r2SCAN+rVV10 run on α-cristobalite SiO2 cut along the (101) plane and hydroxylated to 4.9 Q³ Si–OH groups per nm², etch step (*O)3Ti(OH) + HF(g) + H2O(g) → (*O)3TiF + H2O(g) + H2O(g) (HF replacing OH, with H2O as the proton's relay; Ti in place of the reacting Si atom), 1.63 nm² surface cell (remark: a lower adsorbed state, with the proton already passed, may exist) finished: zero-point contribution to the pre-reaction co-adsorption energy of the two molecules = 0.18 eV